Simulation summary

At the r2SCAN on HSE06 geometries level, the copper–indium complex (Cu_Zn–In_Zn) in B4 OZn (charge +1, spin 1/2, about C1 symmetry, nucleus: O with 1 Cu at 1.91 Å and 3 Zn at 1.96 to 1.99 Å, 1.91 Å from the atom with the most spin) (remark: in a test radical the isotropic part was over 25% off the all-electron value) shows a ¹⁷O hyperfine coupling (A_xx + A_yy + A_zz)/3 of -16.9 MHz and an anisotropic ¹⁷O hyperfine coupling constant b (A∥ = a + 2b) of -12.8 MHz.